Ru₁₁TcO₄₈ (space group P1, no. 1)
functional: r2SCAN+rVV10
remark: the magnetic order is undecided
largest atomic moment: 0.69 μB
magnetisation: 0.01 T
lead of parallel spins over the best other order: 0.0 meV per magnetic atom

LiCaAlF₆ (space group P-31c, no. 163)
functional: DD-RSH-CAM
calculated band gap: 14.85 eV
measured: band gap 12.65 eV (Li2ZrF6 type)

Fe₃Pd₄Cu (space group P4/mmm, no. 123)
functional: r2SCAN
magnetic moment: 1.35 μB/atom

BaSrMo₂O₆ (space group Fm-3m, no. 225), neutral vacant O site, under oxygen-rich conditions
functional: r2SCAN
formation energy: 5.71 eV

ordered CdTe₀.₂Se₀.₈ (space group P3m1, no. 156), Si interstitial
functional: the study of a defect (r2SCAN+rVV10, against HSE06's band edges)
defect's formation energy in mid-gap, under the growth that favours it: 2.79 eV
interstitial's formation energy in mid-gap, from its element: 2.79 eV

NbIr (space group P4/mmm, no. 123)
functional: r2SCAN+rVV10
shear modulus: 114 GPa
Young's modulus: 301 GPa
measured: Young's modulus 268 GPa (L1_0)

LiNi₄O₅ (space group C2/m, no. 12), (001) slab
functional: r2SCAN
work function: 4.20 eV

Ba₂UO₃N (space group Immm, no. 71)
functional: r2SCAN
volume: 18.5 Å³/atom

ordered In₀.₂₅Ga₁.₇₅O₃ (space group P-1, no. 2)
functional: the study of doping limits (r2SCAN, against HSE06's band edges)
p-type doping limit above the valence-band top: 0.94 eV

langasite-type La₃Ga₅HfO₁₄
functional: r2SCAN
volume: 13.4 Å³/atom

Ag₂ZnSiS₄ (space group I-4, no. 82)
functional: HSE06+D3
formation energy: -0.61 eV/atom

BaTa₆O₁₆ (space group Cm, no. 8)
functional: r2SCAN
magnetic moment: 0.00 μB/atom

CuCrF₆ (space group R-3, no. 148)
functional: r2SCAN+U
largest atomic moment: 2.18 μB
magnetisation: 0.13 T
lead of parallel spins over the best other order: -181 meV per magnetic atom

ZrW2 (space group Fd-3m), (311) surface
functional: r2SCAN
surface energy: 3.12 J/m2

BaPo (space group Fm-3m, no. 225)
functional: r2SCAN
shear modulus: 16 GPa
Young's modulus: 41 GPa

MnFeB₃ (space group Cmcm, no. 63), (131) slab
functional: RPBE
adsorption energy of O by RPBE: -0.514 eV